Crystal  Symmetry  System  Theory  Remark  Result
hydroxylated h-La2O3(0001) (10.0 OH nm⁻²)  -  band of the Mo-O stretch of O bonded to Mo (one mode per cell) at the reacting site after the step O-H* + MoO2Cl2 → O-MoO2Cl* + HCl, 1.2 nm² per periodic cell  PBEsol  one of several forms of this termination; the product may have lower forms  average interatomic distance in the bonds that stretch 1.702 Å
short-circuited capacitor of tetragonal P4mm PbTiO3(001) with VN(001) electrodes  -  16 cation planes thick, ending in TiO2 below and PbO above, rock-salt VN strained to fit the film, abrupt single-domain model, polarized away from the top interface, planes counted from the interface that the polarization points away from  r²SCAN+rVV10  not checked against measurements; the electrode is strained by up to 5.3%  layer-resolved out-of-plane cation–anion polar shift (cation layer 1) 0.71 Å; layer-resolved out-of-plane cation–anion polar shift (cation layer 2) 0.43 Å; layer-resolved out-of-plane cation–anion polar shift (cation layer 3) 0.55 Å; layer-resolved out-of-plane cation–anion polar shift (cation layer 4) 0.38 Å; layer-resolved out-of-plane cation–anion polar shift (cation layer 5) 0.51 Å; layer-resolved out-of-plane cation–anion polar shift (cation layer 6) 0.36 Å
titanium carbosilicide (Ti3SiC2)  P6_3/mmc  O bound to the C vacancy, O coordinated by 6 Ti, vacancy formation energy included, O referenced to O2 gas and removed C to elemental C  PBEsol on rescaled r²SCAN geometries  not checked against measurements  energy of solution ΔE_sol (ZPE not included) -3.65 eV; solution energy including r2SCAN zero-point energy -3.62 eV
Zn2SnO4 (P4122), with 25% of Sn replaced by Zr (3.1 × 10^21 cm^-3)  -  periodic dopants in the neutral charge state, lattice vectors of the r2SCAN-relaxed undoped host, spin-orbit effects omitted  r2SCAN  the same calculation in HSE06 missed its lab check  calculated change in E_g with doping (host-like valence edge to host-like conduction edge) 0.341 eV
InAl3P4  P-43m  substitutional Sb on the In site, ordered phase of the alloy  r²SCAN with HSE06 band edges  -  q_max (stable charge states) 2 e
bixbyite diindium trioxide  Ia-3  substitutional Rh on the In site, charge +1, spin 1/2, on the In site with 6 O at a mean 2.18 Å, about Ci symmetry, nucleus: In with 6 O at 2.11 to 2.29 Å, 3.34 Å from the atom with the most spin, mean of 2 alike  HSE06  -  N↑ − N↓ in the atom's Voronoi cell 0.008 electrons; s-orbital spin population in the atom's PAW sphere 0.003 electrons; local p-channel spin population (PAW-sphere projection) 0.005 electrons; integrated d spin density inside the atomic PAW sphere 0.002 electrons
TiO2 (amorphous)  -  reaction Ti-O + CH3OH → Ti-OCH3 + H-O of one molecule with one Ti-O bond, product state for one 2.08 Å Ti–O bond chosen for a low-energy transition state, attacked Ti bonded to 5 O, leaving O bonded to 2 Ti with a bond angle of 143°  r²SCAN+rVV10  a learned potential made the glass; other bonds change too; the attacked bond doesn't fully break  partial charge of the attacked titanium from Bader analysis 2.34 e; leaving O Bader charge -1.23 e; QTAIM charge of the molecule's O atom -1.16 e; partial charge (Bader) on the transferred H 0.66 e
m-hafnium(IV) oxide  -  substitutional Ba on the Hf site adjacent to substitutional W on the Hf site, charge -2, spin 1, about C1 symmetry, nucleus: O with 1 W at 1.97 Å, 1 Hf at 2.01 Å and 1 Ba at 2.56 Å, 1.97 Å from the atom with the most spin  HSE06  -  isotropic ¹⁷O hyperfine constant A_iso 0.97 MHz; electron–nuclear dipolar coupling constant T for ¹⁷O (A∥ = A_iso + 2T) -2.84 MHz; C_Q(¹⁷O) -3.18 MHz; EFG asymmetry parameter η 0.55; N↑ − N↓ in the atom's Voronoi cell 0.068 electrons; local p-channel spin population (PAW-sphere projection) 0.017 electrons
Si(110) surface with each topmost Si atom bonded to one H atom  -  etch step (*Si)(*SiH)2SiCl + HF(g) → (*Si)(*SiH)SiClF + *SiH2 (HF breaking the Si-Si chain bond), A_cell = 1.25 nm²  r²SCAN+rVV10  -  Δμ_⊥ per cell (initial surface → TS, outward positive) -0.13 e Å; TS Hirshfeld charge (reacting F atom) -0.19 e; TS Hirshfeld charge (reacting H atom) 0.02 e; Δμ_z per cell (surface with adsorbed products − initial surface, z pointing out of the surface) -0.08 e Å
Ge(110) surface with each topmost Ge atom bonded to one F atom  -  etch step (*Ge)GeF3 + *Ge-F → *Ge + *Ge + GeF4(g) (GeF4 leaving, with a neighbour's F; once the site has reacted with 2 F2), A_cell = 1.36 nm²  r²SCAN+rVV10  may include the relief of strain in an etched pit; other bonds change too  shift in the out-of-plane dipole per cell relative to the pre-step surface (positive toward vacuum, after reaction and loss of any volatile product) 0.24 e Å
amorphous In-Zn oxide (In:Zn = 1:3)  -  O atom (bonded to 2 In and 2 Zn; 3.18 Å from the defect) at two interstitial H from a split H2 (charge 0; as one H on metal and a hydroxyl; the metals nearest to either H are Zn at 1.6 Å, Zn at 2.3 Å, Zn at 2.4 Å, Zn at 2.4 Å and Zn at 2.6 Å)  LAK on r²SCAN geometries  such values missed their lab check; a learned potential made the glass  ¹⁷O quadrupole coupling C_Q (eQV_zz/h) -2.05 MHz
rutile germanium(IV) oxide  -  substitutional Mn on the Ge site, charge 0, spin 3/2, about D2h symmetry, nucleus: O with 3 Ge at 1.88 to 1.92 Å, 4.32 Å from the atom with the most spin, mean of 2 alike  HSE06  -  isotropic ¹⁷O hyperfine constant A_iso 0.32 MHz; electron–nuclear dipolar coupling constant T for ¹⁷O (A∥ = A_iso + 2T) 0.24 MHz; C_Q(¹⁷O) 8.10 MHz; EFG asymmetry parameter η 0.11; N↑ − N↓ in the atom's Voronoi cell -0.005 electrons; local p-channel spin population (PAW-sphere projection) -0.004 electrons
gas-phase conversion of Ti(NH2)2Br2 to Ti(NH2)3Br via protonolysis by NH3 with release of HBr  -  -  ωB97M-V//ωB97X-D3(BJ)  -  Eckart κ(T) for the highest transition state at T = 100 °C 1; Eckart κ(T) for the highest transition state at T = 200 °C 1; Eckart κ(T) for the highest transition state at T = 300 °C 1; Eckart κ(T) for the highest transition state at T = 400 °C 1
(Ge, Ti):Hf0.5Zr0.5O2, antipolar orthorhombic Pbca, Ge/(all cations) = 6.25%, Ti/(all cations) = 6.25%  -  zero stress, one Hf14Zr14Ge2Ti2O64 special quasirandom structure (SQS)  HSE06 on r²SCAN+rVV10 geometries  not checked against measurements  HOMO energy relative to the polar Pca2_1 phase, anion-aligned 0.12 eV; CBM relative to the polar Pca21 phase's CBM, anion-aligned -0.10 eV
N2O adsorbed on Mo(110) precovered with 10.7 CO per nm²  -  1.12 nm² cell  r²SCAN+rVV10//rev-vdW-DF2  the same calculation in rev-vdW-DF2 missed its lab check on clean surfaces; an adsorbed state may be short-lived  E_ad (negative = bound) -1.64 eV
β-phase Si3N4(0001) with F at 6.0 per nm² and NH at 6.0 per nm²  -  one impact of a neutral 50 eV Ar atom, normal incidence at 0 K, aimed 0.1 Å off the highest Si, the path missing an F 1.1 Å above the top by 0.93 Å and an Si 0.1 Å below the top by 0.10 Å, z measured downward from the host's highest atom, negative above it  r²SCAN molecular dynamics  one trajectory, not a mean  slab KE at t = 26.1 fs 20.52 eV; slab KE at t = 39.7 fs 23.22 eV; slab KE at t = 58.6 fs 17.77 eV; slab KE at t = 76.5 fs 15.61 eV; slab KE at t = 93.5 fs 14.99 eV; slab KE at t = 110.2 fs 16.86 eV
beryllium and silicon co-doped zinc blende GaN, 12.5 at.% Be and 12.5 at.% Si on the cation sublattice  -  zero stress, one Ga36Be6Si6N48 special quasirandom structure (SQS)  r2SCAN  not checked against measurements  ΔE relative to wurtzite -17.6 meV per formula unit
tungsten monocarbide (WC)  P-6m2  vanadium diffusing by the vacancy mechanism, W-site species + V_W pair, chemical-potential range cut off by elemental precipitation or spontaneous vacancies, stability against other compounds not imposed  RPBE on r²SCAN geometries  the same calculation in r2SCAN missed its lab check; diffusion in real samples may be far faster  Q with thermal equilibrium vacancies (W-rich limit) 9.49 eV; Q with thermal equilibrium vacancies (C-rich limit) 9.08 eV
molybdenum monophosphide (MoP)  P-6m2  La diffusing by the vacancy mechanism, Mo-site species + V_Mo pair, chemical-potential range cut off by elemental precipitation or spontaneous vacancies, stability against other compounds not imposed  RPBE on r²SCAN geometries  the same calculation in r2SCAN missed its lab check; a structure wasn't relaxed in its final electronic state; a saddle isn't fully relaxed; an upper bound; diffusion in real samples may be far faster  Q with thermal equilibrium vacancies (Mo-rich limit) 5.38 eV; Q with thermal equilibrium vacancies (P-rich limit) 4.12 eV
O on C's site near the interface of nitrided SiO2 on the polar faces of 4H-SiC  -  0.9 Å into the 4H-SiC from interface 1, the Si face, (0001), of 4H-SiC against nitrided SiO2  r2SCAN  one site in one model; the same calculation in HSE06 missed its lab check  thermodynamic transition level ε(+2/+1) relative to the 4H-SiC valence band maximum 1.42 eV; thermodynamic transition level ε(+1/0) relative to the 4H-SiC valence band maximum 1.70 eV
SiH2I adsorbed on the Si-terminated NbSi2(10-12) surface pre-covered by 16.9 Nb nm⁻²  -  slab cell with a surface area of 1.53 nm²  rev-vdW-DF2  an adsorbed state may be short-lived; the layer has a lower arrangement that the search missed; the layer is metastable  shortest Si-Nb distance (adsorbate Si, surface Nb) 2.58 Å; shortest H-Nb distance (adsorbate H, surface Nb) 1.94 Å; largest Si-H bond length inside the adsorbate 1.67 Å; silicon–iodine bond length in the adsorbate 2.51 Å
Si dangling bond (Ge, O, Si back bonds) near the interface in HfO2/SiO2/Si0.75Ge0.25(001) strained to match Si  -  0.6 Å into the Si0.75Ge0.25 from interface 1, the upper (001) face of Si0.75Ge0.25 against SiO2, total charge 0, reaction: Si• + H2O → Si-OH + H  r²SCAN+rVV10 + transition-state theory with a kT/h prefactor  one path at one site in one model; the released atom ends up bonded, not free; an end point may not be fully relaxed; the products have a lower arrangement; not checked against measurements  zero-point-corrected log10 of the reverse reaction rate in s⁻¹ at 125 °C 6.0; zero-point-corrected log10 of the reverse reaction rate in s⁻¹ at 400 °C 9.1
an O vacancy near the interface of orthorhombic HfO2(100) on amorphous Al2O3  -  1.9 Å into the amorphous Al2O3 from interface 2, at a site bonded to 3 Al, Fermi level at the VBM of orthorhombic HfO2, against O2 molecules  r2SCAN  one site in one model; a lower structure may be missing; not checked against measurements  formation energy, charge state +2 0.73 eV
an O vacancy holding one H in amorphous In-Ti oxide (In:Ti = 5:1)  -  mean over sites  r2SCAN  a learned potential made the glass; not checked against measurements; leaves out levels buried in the valence band, so may be too shallow; some of its traps are shallow in r2SCAN, and may ionise in a larger cell  position of the filled Kohn-Sham defect state relative to the CBM, q = -1 -0.49 eV
(Ca, Zr)-codoped w-AlN with Ca on 8.33% and Zr on 8.33% of cation sites  -  (0001) film, equibiaxial strain 0%, one SQS realization (Al40Ca4Zr4N48), lowest unconstrained path found for polarization switching in 48 f.u.  r²SCAN+rVV10  not checked against measurements  ferroelectric switching barrier 76.4 meV per formula unit
individual Cu adatom at the Re(0001) B-step with triangular microfacets  -  -  transition-state theory on RPBE with r²SCAN+rVV10's prefactor  the same calculation in r2SCAN+rVV10 missed its lab check on barriers  per-path rate constant for hopping along the foot of the step at 25 °C 440000 s⁻¹; per-path rate constant for hopping along the foot of the step at 100 °C 9.2e+06 s⁻¹; per-path rate constant for hopping along the foot of the step at 250 °C 3e+08 s⁻¹; per-path rate constant for hopping along the foot of the step at 400 °C 2e+09 s⁻¹
magnesium at the coincidence-lattice interface of rhodium (111) with the nitrogen-terminated (111) face of TiN  -  1 solute per 1.00 nm², 16:13 surface unit cell match, twist angle 13.9°, TiN strain -0.4% and -0.4%  RPBE  the same calculation in r2SCAN missed its lab check; an idealized interface, with no sites tried inside the TiN  change in Griffith work of interfacial separation per solute atom (Rice-Wang, negative if embrittling), solute on the rhodium fracture surface 0.41 eV
α-cristobalite SiO2(101) with 4.9 single silanols per nm²  -  band of the bend of OH bonded to Si (mixed with the Si-O stretch of OH bonded to Si; motion of the slab's own bonds; the 3rd highest in wavenumber of 3 such; one mode per cell) at the reacting site after the step O-H* + Mo(NtBu)2(NMe2)2 → O-Mo(NtBu)2(NMe2)* + HNMe2, 1.6 nm² cell  PBEsol  not checked against measurements; the product may have lower forms  surface-normal component of the infrared intensity per cell 51 km/mol
B on Si's site with added H near the interface of SiO2 on Si0.75Ge0.25(001) strained to Si  -  distance from interface 1 into the Si0.75Ge0.25: 3.5 Å  HISS  one site in one model; one charge is only metastable; the same calculation in HSE06 missed its lab check  Fermi level position above the Si0.75Ge0.25 VBM where the stable charge state changes between 0 and -1 1.42 eV
Cl-substituted H/4H-SiC(000-1) (one H atop each outermost C, 9.2 H per nm² replaced)  -  removal of one surface atom as SiCl(g), 0.98 nm² slab cell  HSE06//r²SCAN+rVV10  not checked against measurements; a rebuilt layer, which a real surface needn't reach; an upper bound; on the hexagonally stacked one of this polytype's two terraces  E_removal (easiest site found, any ligands from the surface) 6.25 eV
RuTi  Pm-3m  Ni diffusing by the vacancy mechanism, on the Ru sublattice, in a pair with one Ru vacancy  RPBE on r²SCAN geometries  not checked against measurements; an upper bound; activation energies built on it missed their lab check  activation energy for migration in three dimensions 3.74 eV; peak energy of the highest impurity–vacancy exchange step, measured from the most strongly bound impurity–vacancy pair 3.14 eV
Zn_Al at the Σ3 (111)[1-10] STGB in CsCl-type RuAl  -  area per solute atom of 0.62 nm²  RPBE  not checked against measurements; the fracture surfaces are metastable  change in Griffith work of interfacial separation per solute atom (Rice-Wang, negative if embrittling), solute at the energetically preferred site on either fracture surface -0.38 eV